First-principles data

| Compound | Theory | Remark | Energy per atom to add monolayer 2 from the unstrained bulk metal [eV] | Energy per atom to add monolayer 3 from the unstrained bulk metal [eV] |
|---|---|---|---|---|
| coherently strained Fe on Ru(0001) | RPBE | the same calculation in r2SCAN+rVV10 missed its lab check on wetting; a layer relaxed to another structure in this method | 0.02 | 0.17 |